RbCdYF6 (P312, #149), using the RbCdBiF6 cell parameters
functional: r2SCANh
theoretical E_gap: 6.77 eV

Cu2HgSiSTe2Se (Cm, #8), shear strain of +1.2% between the [001] and [010] directions
functional: r2SCAN
theoretical E_gap: 0.31 eV

InGaAl2N4 (P-42m, #111), P = 2.5 GPa
functional: SOGGA11-X
theoretical E_gap: 5.16 eV

alpha-O (C2/m), at 6 GPa
functional: HSE06+D3
theoretical E_gap: 3.19 eV

Ge2SiC (P-4m2, #115), P = 12 GPa
functional: HSE06
theoretical E_gap: 0.00 eV

SrNiAuZn2 (Cmcm, #63)
functional: HSEsol
theoretical E_gap: 0.00 eV

PbSiS2Se2 (C2, #5), using the GeSiS2Se2 cell parameters
functional: HSE06
theoretical E_gap: 1.14 eV

Ni3In2Se2 (R-3m, #166), P = 8 GPa
functional: PBEsol
theoretical E_gap: 0.00 eV

Ag2Ga2Te3S (C2, #5)
functional: GW (G₀W₀@r2SCAN)
theoretical E_gap: 1.42 eV

WPd4 (R-3m, #166)
functional: HISS
theoretical E_gap: 0.00 eV

Pb2MgI6 (P-31m, #162)
functional: GW (G₀W₀@r2SCAN)
theoretical E_gap: 3.80 eV

Sc3AsS2 (Immm)
functional: HSEsol
theoretical E_gap: 0.00 eV

SnGeSSe (R3m, #160), P = 1.5 GPa
functional: r2SCAN
theoretical E_gap: 0.31 eV

Mg5ZnO6 (P4/mmm, #123), P = 6 GPa
functional: HSE06
theoretical E_gap: 4.92 eV

nitrogen(IV) oxide (Im-3, #204), P = 1 GPa
functional: DD-RSH-CAM
theoretical E_gap: 7.66 eV

HfNbPd4 (Pmmm, #47)
functional: optB88-vdW
theoretical E_gap: 0.00 eV

chalcopyrite GaAlN2, under biaxial strain of -2.25% in the (001) plane
functional: LDA
theoretical E_gap: 3.21 eV

ZrTiSe3Te (P3m1, #156)
functional: r2SCAN
theoretical E_gap: 0.00 eV

CaMg3AsSe2Cl (Immm, #71)
functional: HSE06
theoretical E_gap: 1.78 eV

GdCu2In (Fm-3m, #225)
functional: r2SCAN+SOC
theoretical E_gap: 0.00 eV

MgCdSTe (Pmm2, #25), under biaxial strain of -4.5% in the (001) plane
functional: r2SCAN
theoretical E_gap: 1.22 eV

wurtzite ZnS (P63mc), +2.25% shear strain between [1-100] and [0001]
functional: HISS
theoretical E_gap: 3.96 eV
experimental value: unstrained ZnS (2H, P63mc): band gap = 3.91 eV (2 K, gap at Gamma)

LaGa4 (I4/mmm, #139)
functional: r2SCAN+D3(BJ)
theoretical E_gap: 0.00 eV

Rb2SeCl4IBr (I4mm, #107), under biaxial strain of -1.2% in the (110) plane
functional: r2SCANh
theoretical E_gap: 2.38 eV